r2SCAN+rVV10 predicts that ThMnSiTe [#59] has a largest local moment of 3.73 μB, a magnetization of 0.00 T, a magnitude of the spin polarisation of the Fermi-level density of states of 0.00 % and a FM stabilisation energy against the most favourable competing order of -124.3 meV per magnetic atom.

r2SCAN+rVV10 gives Mn5PtAs2 (manganese platinum arsenide) [#139] a volume per atom of 15.5 Å3/atom.

AFQMC on cohesion (with the RPA's size correction) predicts that calcite-type ScBO3 [R-3c] has a cohesive energy from auxiliary-field quantum Monte Carlo of 6.97 eV/atom and a correlation fraction of the cohesive energy (E_coh^corr/E_coh) of 27 %.

PBEsol+DMFT at 600 K with a fixed double counting, paramagnetic gives Ti2Co3CuGa2 [P42/mcm] (double counting: fixed, bands: pbesol, kelvin: 600) a charge gap of the paramagnetic DMFT solution of 0.0 eV, a m*/m_DFT from DMFT of 1.82, an electronic specific heat coefficient γ per formula unit from dynamical mean-field theory of 41.0 mJ/(mol K²), a DMFT long-time local moment along one axis in the paramagnetic state, maximum over sites of 0.54 μB and a largest DMFT instantaneous local moment m_inst along the spin quantisation axis of 1.60 μB.

r2SCAN gives Y2MgO4 (yttrium magnesium oxide) [#164] a magnetic moment per atom of 0.00 μB per atom.

r2SCAN+U gives CuSnO3 (copper tin oxide) [#73] a largest local moment of 0.72 μB, a magnetization of 0.00 T and a FM stabilisation energy against the most favourable competing order of -5 meV per magnetic atom.

r2SCAN predicts that Zr4C3 (zirconium carbide) [#12] has a volume per atom of 15.0 Å3/atom.

r2SCAN+U predicts that Cu5FeRh6O13 (copper iron rhodium oxide) [#156] has a bulk modulus of 190 GPa.